Computed values

Compound & Symmetry & Theory & Result \\
\hline
GdO$_3$Y & Pnma, No. 62 & r²SCAN & electrons per atom (filled shells, Y 4d) 1.2; band centre from the valence band top (filled shells, Y 4d) -2.14 eV; electrons per atom (filled shells, Gd 5d) 1.2; band centre from the valence band top (filled shells, Gd 5d) -2.33 eV; electrons per atom (filled shells, Gd 4f) 7.1; band centre from the valence band top (filled shells, Gd 4f) -1.74 eV \\
Ca2AuZn2P3 & P63/mmc & r²SCAN & shear modulus 41.7 GPa; Young's modulus 106 GPa; Poisson ratio 0.27; density 5.22 g/cm³; hydrostatic bulk modulus 74.2 GPa; universal anisotropy index 0.18 \\